Computed values

compound	symmetry	system	method	remark	result	experimental value
beta-ZrSi (110) surface	Cmcm, No. 63	film thickness 10.5 Å	GGA-PBEsol	-	work function 2.80 eV	-
Na4SeSO8	F222, orthorhombic	-	mBJ	-	mean electron mass 1.50 m_e	-
TiMo	Cmmm	-	GGA-PBE	-	lattice constant a 3.177 Å; lattice constant b 4.664 Å; lattice constant c 4.308 Å; density 7.483 g/cm³; mean distance to the nearest neighbour 2.676 Å; shortest distance between two atoms 2.676 Å	-
ZrHfAs$_4$	Pmn2$_1$, No. 31	-	PET-OMat-S (machine-learned potential)	-	lowest optical phonon at the zone centre (negative if imaginary) 75.25 cm⁻¹	-
YAuGe	P63mc	(11-20) surface, 6.7 Å film	GGA-PBE	-	density of states within about 0.2 eV of the Fermi level 0.623 states/eV per atom	-
PdCo$_2$ (100) surface	Immm, No. 71	film thickness 6.5 Å	SevenNet-0 (machine-learned potential)	-	surface energy 2.23 J/m2	-
Ge$_2$S$_3$Se	-	sheet	GGA-PBE	doubtful	electron affinity 5.89 eV	-
Sn$_3$ZrAsTe$_7$	Cm, No. 8	two solute atoms far from each other	GGA-PBEsol	-	density of states within about 0.4 eV of the Fermi level 0.581 states/eV per atom	-
Ti$_2$CN	R$\bar{3}$m, No. 166	-	optB86b-vdW	-	density of states within about 0.4 eV of the Fermi level 0.315 states/eV per atom	-
Zr$_3$HfO$_8$	I$\bar{4}$2m, No. 121	neutral H$_{i}$, vs. pure elements, 24 atoms/cell	SCAN	doubtful: it includes the strain energy of another functional's geometry	defect formation energy 2.85 eV	-
Ti2NbMoN4	P-3m1	W substituting for Mo, 1 in 4	GGA-PBE	-	density of states within about 0.4 eV of the Fermi level 0.585 states/eV per atom	-
Zn$_2$HgCd$_2$S$_5$	R3m, No. 160	neutral O$_{i}$, 30-site supercell	r²SCAN	-	calculated widest gap near the Fermi level 0.923 eV; calculated gap between filled and empty levels 0.923 eV	-
NaCl-type AlAs	-	-	GGA-PBEsol	-	energy of formation -0.24 eV/atom	AlAs (cubic, F-43m): formation enthalpy = -116.3 kJ/mol (298 K)
Sn$_2$Zr$_2$SrBa$_3$O$_{12}$	I4mm, No. 107	-	r²SCAN	doubtful: the cell and its end members may not have kept one structure	energy of mixing from Ba2ZrSnO6 and Sr2ZrSnO6 in the P4/mmm structure 0.852 meV/atom	-
HfGeO$_4$	Cmmm, No. 65	-	HSE06@PBE	-	calculated smallest direct gap 3.167 eV	-
Nb2N3	P-3m1	-	LDA	-	density of states within about 0.2 eV of the Fermi level 0.361 states/eV per atom	-
PdCo (11$\bar{2}$0) surface	P$\bar{6}$m2, No. 187	film thickness 9.3 Å	GGA-PBEsol	-	work function 4.60 eV	-
SnGe$_3$Si$_8$	P3m1, No. 156	-	GGA-PBE	-	lattice constant a 3.986 Å; lattice constant c 19.53 Å	-
AlBAs2	R3m	(11-20) surface, 16.4 Å film	PW91	doubtful: it includes the strain energy of another functional's geometry	surface energy 0.48 J/m2	-
HfTiN2	P-6m2	-	PET-MAD-S 1.6 (machine-learned potential)	-	lowest optical phonon at the zone centre (negative if imaginary) 198.0 cm⁻¹	-
SnTiBa$_2$O$_6$	P4/mmm, No. 123	-	r²SCAN	-	energy of formation -2.98 eV/atom	-
Al$_3$P$_2$As	Imm2, No. 44	-	WC	-	calculated band gap 1.37 eV	-
AlGaNa$_2$O$_4$	Pc, No. 7	neutral Al$_{Ga}$, 32-site supercell	MS2	-	calculated widest gap near the Fermi level 3.730 eV; calculated gap between filled and empty levels 3.730 eV	-
InGa2Al3N6	Pm	-	HSE06@PBE	-	calculated widest gap near the Fermi level 3.098 eV; calculated gap between filled and empty levels 3.098 eV	-
Zn3CdTe4	P-43m	-	GGA-PBEsol	-	density 5.814 g/cm³; mean distance to the nearest neighbour 2.653 Å; lattice constant a 6.161 Å; mean distance from Zn to its 4 nearest neighbours 2.636 Å; mean distance from Cd to its 4 nearest neighbours 2.768 Å	-
rock salt KCl (001) surface	-	film thickness 18.7 Å	PBE+D3(BJ)	-	ionization energy 6.23 eV	KCl (Fm-3m): ionisation energy = 8.72 eV (photoelectric threshold)
zinc blende BAs	-	-	PET-OMat-S (machine-learned potential)	-	bulk modulus 128 GPa	bulk modulus = 142 GPa (cubic, single crystal)
Ni$_2$CoFe (110) surface	P4mm, No. 99	film thickness 6.9 Å	GGA-PBEsol	-	density of states within about 0.2 eV of the Fermi level 1.217 states/eV per atom; spin polarisation near the Fermi level -67.06 %; largest spin moment on one atom 2.913 μB	-
AgBP$_2$S$_6$	C2, No. 5	sheet, layer count 2	rVV10	-	cleavage energy 0.30 J/m2	-
rutile-type RuO$_2$	-	-	r²SCAN	-	lattice constant a 4.482 Å; lattice constant c 3.114 Å	a = 4.51, c = 3.11 Å (tetragonal)
ScInAlN3	Imm2	(010) surface, 8.9 Å film	GGA-PBEsol	-	surface energy 1.02 J/m2	-
CrAgS$_2$ (11$\bar{2}$0) surface	R3m, No. 160	film thickness 6.9 Å	GGA-PBEsol	-	electron affinity 4.72 eV	-